Simulation summary

transition-state theory on rev-vdW-DF2//r2SCAN+rVV10 predicts that HfCl4 adsorbed on a full inhibitor layer of pinacolborane (bound by HBpin + H* → BC6H12O2* + H2; 3.3 per nm²), less one molecule per cell, on amorphous HfO2 with 6.7 OH per nm² (1.19 nm² cell, gas at 10 Pa) (remark: not checked against measurements; it binds more strongly between the inhibitors; one patch of a glass that a learned potential made; with estimated vibrations) has a log10 of the equilibrium fractional coverage by the intact molecule, ignoring reactions (250 °C) of -8.4. transition-state theory on rev-vdW-DF2//r2SCAN+rVV10 gives dicarbonyl(methylcyclopentadienyl)(nitrosyl)molybdenum adsorbed on a full inhibitor layer of bis(dimethylamino)dimethylsilane (bound by SiMe2(NMe2)2 + H* → SiC4H12N* + C2H7N; 2.1 per nm²) on amorphous SiO2 surface with an OH density of 4.1 nm⁻² (supercell area of 1.45 nm²) (remark: not checked against measurements; one patch of a glass that a learned potential made; the slab has a lower form; with estimated vibrations) a Arrhenius activation energy of molecular desorption (250 °C) of 0.60 eV, a log10 of the rate constant of molecular desorption in s⁻¹ (150 °C) of 10.7, a log10 of the rate constant of molecular desorption in s⁻¹ (250 °C) of 12.1 and a log10 of the rate constant of molecular desorption in s⁻¹ (350 °C) of 13.0. transition-state theory on rev-vdW-DF2//r2SCAN+rVV10 predicts that the reaction [C4H9S]* + Hf(OiPr)4 → OiPr* + [C4H9S]Hf(OiPr)3 (Hf(OiPr)4 = tetraisopropoxohafnium) at a full inhibitor layer of butanethiol (bound by BuSH → C4H9S* + ½ H2; 6.1 per nm²) on bare W(110) (1.48 nm² cell, gas at 10 Pa) (remark: not checked against measurements; a surface atom is drawn up, over an unknown barrier; an inhibitor lifts off the surface, over an unknown barrier; from a constrained structure, not a true saddle; the final products' energy is unknown; with estimated vibrations) has a log10 of the net rate per site in s⁻¹, ignoring competing reactions (150 °C) of -116.4, a log10 of the net rate per site in s⁻¹, ignoring competing reactions (250 °C) of -95.3 and a log10 of the net rate per site in s⁻¹, ignoring competing reactions (350 °C) of -80.9. r2SCAN+rVV10 predicts that dicarbonyl(cyclopentadienyl)cobalt adsorbed on a full inhibitor layer of acetic acid (bound by AcOH → C2H3O2* + ½ H2; 7.6 per nm²) on clean Ru(0001) (supercell area of 1.57 nm²) (remark: not checked against measurements) has a molecular adsorption energy (negative if bound) of -0.48 eV. transition-state theory on ωB97M-V//r2SCAN+rVV10 gives the reaction O-[C3H9Si]* + HfCl4 → O-HfCl3* + [C3H9Si]Cl at a full inhibitor layer of (dimethylamino)trimethylsilane (bound by SiMe3(NMe2) + H* → SiC3H9* + C2H7N; 2.8 per nm²) on hydroxylated wurtzite ZnO(0001), with 5.6 bridging OH per nm² (1.44 nm² cell, gas at 10 Pa) (remark: not checked against measurements; from a constrained structure, not a true saddle; the polar slab has an unscreened field; the top may be a constrained point on the way into the layer; with estimated vibrations) a log10 of the net rate per site in s⁻¹, ignoring competing reactions (150 °C) of -2.9, a log10 of the net rate per site in s⁻¹, ignoring competing reactions (250 °C) of -2.4 and a log10 of the net rate per site in s⁻¹, ignoring competing reactions (350 °C) of -2.1. transition-state theory on r2SCAN+rVV10 gives the reaction Ru(chd)(CO)2* + H2 → Ru(chd)(CO)2(H2) (which leaves the surface) on amorphous Al2O3 with 7.2 OH per nm², carrying the product of Ru(chd)(CO)3 → Ru(chd)(CO)2* + CO (1.11 nm² cell, gas at 10 Pa) (remark: not checked against measurements; one patch of a glass that a learned potential made; the saddle may be that of another motion; the slab has a lower form) a Arrhenius activation energy of the reaction from the adsorbed state (250 °C) of 0.73 eV, a log10 of the prefactor of the reaction from the adsorbed state in s⁻¹ (250 °C) of 12.5, a log10 of the rate constant of the reaction from the adsorbed state in s⁻¹ (250 °C) of 5.4, a log10 of the reverse rate constant in s⁻¹ (250 °C) of 8.3 and a log10 of the reaction probability per collision (250 °C) of -7.6. rev-vdW-DF2//r2SCAN+rVV10 predicts that the reaction HfCp(OMe)3 → Hf(C5H5)(OMe)2* + OMe* (HfCp(OMe)3 = (cyclopentadienyl)trimethoxohafnium) at a full inhibitor layer of butanethiol (bound by BuSH → C4H9S* + ½ H2; 6.1 per nm²), less one molecule per cell, on clean Cu(111) (supercell area of 1.48 nm²) (remark: not checked against measurements; the inhibitors move aside, over an unknown barrier) has a transition-state energy (relative to the separated reactants) of 2.42 eV, an activation barrier (from the adsorbed state) of 3.09 eV and a shift of the transition-state energy by the inhibitor (inhibited less uninhibited surface, each at its best site) of 2.58 eV. ωB97M-V//r2SCAN+rVV10 gives the reaction N-H* + RuCp2 → N-Ru(C5H5)* + CpH (RuCp2 = bis(cyclopentadienyl)ruthenium) on β-Si3N4(0001) surface terminated with 6.0 Si-H and 6.0 NH groups per nm² (supercell area of 1.50 nm²) (remark: r2SCAN+rVV10 missed its lab check on barriers) an activation barrier (from the adsorbed state) of 3.49 eV and a transition-state energy (relative to the separated reactants) of 2.74 eV.